nickel thorium selenide (NiTh5Se4) (#87)
functional: r²SCAN+rVV10
states at the Fermi level per eV per atom of its element (Ni 3d): 0.32
states at the Fermi level per eV per atom of its element (Th 6d): 0.65
states at the Fermi level per eV per atom of its element (Th 5f): 0.37
states at the Fermi level per eV per atom of its element (Se 4p): 0.069

YMg4Ag intermetallic (#51)
functional: r2SCAN meta-GGA
states at the Fermi level per eV per atom of its element (Y 4d): 1.36
states at the Fermi level per eV per atom of its element (Ag 4d): 0.025